First-principles data

- LaIr2Si2 [I4/mmm]: DFT (PBEsol) room-temperature resistivity 21.9 micro-ohm cm
- Na4In2H [Cmmm]: r2SCAN+rVV10 magnetic moment per atom 0.00 μ_B/atom
- Li3Al2 [R-3m]: phonons alone in r2SCAN, at 300 K electron MFP at 300 K from r²SCAN 16.6 nm
- CaGaSiN3 [Cc]: HSE06 hybrid DFT theoretical smallest direct gap 4.93 eV, ρ 4.14 g/cm^3, ΔE vs. competing phases -11 meV atom⁻¹
- Ra2PdZrO6 [P-3m1]: r2SCAN meta-GGA magnetic moment per atom 0.00 μ_B/atom
- Lu2SiBr2 [P-3m1]: r2SCAN+D4 theoretical energy gap 0.09 eV
- Li3CoNi3Al7 [R3m]: DFT (PBEsol) cell volume per atom 12.2 Å^3/atom
- HgPdF6 [R-3]: r2SCAN+rVV10 theoretical smallest direct gap 2.11 eV
- Y2InGe2 [P4/mbm]: r2SCAN meta-GGA reflectance at 300 nm 54 %, daylight transmittance at a film thickness of 10 nm 23 %, polarization-dependent reflectance difference (300 nm) 21 points, plasma frequency anisotropy ω_p,mid/ω_p,max along the principal axes 0.86
- normal spinel magnesium orthostannate: DD-r2SCANH with spin-orbit coupling theoretical energy gap 5.19 eV
- Bi2Br3Cl3 [P-31m]: r2SCAN+rVV10 magnetic moment per atom 0.00 μ_B/atom
- stannite-type Cu2CdSiTe4: HSE06 hybrid DFT magnetic moment per atom 0.00 μ_B/atom